Calculated properties

ordered Sn0.25Si0.25Ge0.5 in R3m, +1.6% biaxial strain in the (0001) plane / DFT-LDA / density of states within about 0.2 eV of the Fermi level 0.057 states/eV per atom / energy relative to the unstrained cell 5.369 meV/atom / mean in-plane stress, positive in tension 2.279 GPa
PrLaAl2Si2 in Imm2 / LDA (VWN) / density of states within about 0.2 eV of the Fermi level 2.406 states/eV per atom / spin polarisation near the Fermi level 87.01 % / largest spin moment on one atom 2.090 μB
TaWTi2Si4 in Pmm2, +2% biaxial strain in the (100) plane / GGA-PBEsol / density of states within about 0.2 eV of the Fermi level 0.505 states/eV per atom / energy relative to the unstrained cell 8.292 meV/atom / mean in-plane stress, positive in tension 3.941 GPa
ordered Ta0.2Nb0.8N in P-6m2 / GGA-PBE / density of states within about 0.2 eV of the Fermi level 0.092 states/eV per atom
AgInCuSn in Pm, +1.2% biaxial strain in the (001) plane / DFT-LDA / density of states within about 0.2 eV of the Fermi level 0.335 states/eV per atom / energy relative to the unstrained cell 1.488 meV/atom / mean in-plane stress, positive in tension 1.111 GPa
δ-TiH2 in Fm-3m / GGA-PBE / density of states within about 0.2 eV of the Fermi level 0.584 states/eV per atom / mean Fermi velocity 1.895 10⁵ m/s
TaWMo2P4 in Amm2 / AM05 / density of states within about 0.2 eV of the Fermi level 0.381 states/eV per atom
ZrMoN2 in P-3m1 / WC (remark: doubtful) / density of states within about 0.2 eV of the Fermi level 0.322 states/eV per atom
PdNiSi2 in P4mm / optB88-vdW / density of states within about 0.2 eV of the Fermi level 0.281 states/eV per atom / mean Fermi velocity 6.485 10⁵ m/s
NbVCSn in Pmm2, at 10 GPa / GGA-PBEsol / density of states within about 0.2 eV of the Fermi level 0.599 states/eV per atom
Gd2CuO4 in I4/mmm, -0.5% uniaxial strain along [001] / GGA-PBE (remark: doubtful) / density of states within about 0.2 eV of the Fermi level 0.109 states/eV per atom / spin polarisation near the Fermi level 5.40 %
BaTi2SnS6 in P4/mmm, at 2 GPa / GGA-PBE (remark: doubtful) / density of states within about 0.2 eV of the Fermi level 0.247 states/eV per atom
Mg in Im-3m / LDA (VWN) / density of states within about 0.2 eV of the Fermi level 0.434 states/eV per atom / mean Fermi velocity 11.50 10⁵ m/s
Pt4AgCuIn2 in P4/mmm / GGA-PBE / density of states within about 0.2 eV of the Fermi level 0.267 states/eV per atom
ordered Mo0.25W0.75 in Fm-3m, +2% biaxial strain in the (001) plane / optB88-vdW (remark: doubtful: the k-mesh, or the interpolation on it, may be too coarse) / density of states within about 0.2 eV of the Fermi level 0.526 states/eV per atom / mean Fermi velocity 5.204 10⁵ m/s
Ta2Zr2C3Si in R3m / GGA-PBE / density of states within about 0.2 eV of the Fermi level 0.332 states/eV per atom
InCo3BiS2 in R-3m, -1.5% biaxial strain in the (0001) plane / GGA-PBEsol / density of states within about 0.2 eV of the Fermi level 0.502 states/eV per atom / spin polarisation near the Fermi level 25.86 % / largest spin moment on one atom 0.276 μB / energy relative to the unstrained cell 5.372 meV/atom / mean in-plane stress, positive in tension -3.630 GPa
Ru3Co2Al5 in C2/m / GGA-PBE / density of states within about 0.2 eV of the Fermi level 0.616 states/eV per atom
CuMnS2 in R-3m, on the lattice of CuMnSe2 / GGA-PBEsol / density of states within about 0.2 eV of the Fermi level 0.338 states/eV per atom / mean Fermi velocity 5.412 10⁵ m/s / spin polarisation near the Fermi level 99.71 % / largest spin moment on one atom 4.482 μB
ordered Na2InSb0.5As0.5 in P4/mmm / revPBE (remark: doubtful) / density of states within about 0.2 eV of the Fermi level 0.508 states/eV per atom
ordered Ca0.75Sr0.25 in Pm-3m / SCAN (remark: doubtful) / density of states within about 0.2 eV of the Fermi level 1.273 states/eV per atom / mean Fermi velocity 3.697 10⁵ m/s
Pb2CGe in R3m / GGA-PBEsol / density of states within about 0.2 eV of the Fermi level 0.222 states/eV per atom
ordered Rh2P0.5As0.5 in R-3m / DFT-LDA / density of states within about 0.2 eV of the Fermi level 0.336 states/eV per atom
Zr2InC MAX phase in P6_3/mmc / revTPSS / density of states within about 0.2 eV of the Fermi level 0.279 states/eV per atom
Mo4Ag in I4/mmm / GGA-PBE / density of states within about 0.2 eV of the Fermi level 0.912 states/eV per atom
ordered Zr0.5Ti0.5N in R-3m, +0.8% biaxial strain in the (0001) plane / GGA-PBE / density of states within about 0.2 eV of the Fermi level 0.387 states/eV per atom / energy relative to the unstrained cell 1.807 meV/atom / mean in-plane stress, positive in tension 3.544 GPa
Ga3SbS4 in I4/mmm, -3% biaxial strain in the (001) plane / GGA-PBE (remark: doubtful) / density of states within about 0.2 eV of the Fermi level 0.429 states/eV per atom
MnCoS2 in R-3m, +1% uniaxial strain along [0001] / DFT-LDA / density of states within about 0.2 eV of the Fermi level 0.792 states/eV per atom / mean Fermi velocity 2.886 10⁵ m/s / spin polarisation near the Fermi level -46.01 % / largest spin moment on one atom 3.656 μB
NaMoO3 in R-3c / GGA-PBEsol / density of states within about 0.2 eV of the Fermi level 0.215 states/eV per atom
CoCu3 in Cmmm / GGA-PBE / density of states within about 0.2 eV of the Fermi level 0.687 states/eV per atom / mean Fermi velocity 3.464 10⁵ m/s / spin polarisation near the Fermi level -53.10 % / largest spin moment on one atom 1.403 μB
Ta2W2Mo3 in C2/m, -2.4% biaxial strain in the (001) plane, other dimensions held / BLYP / density of states within about 0.2 eV of the Fermi level 0.458 states/eV per atom
Au3Ag2Cu2Al2 in P3m1 / r²SCAN / density of states within about 0.2 eV of the Fermi level 0.266 states/eV per atom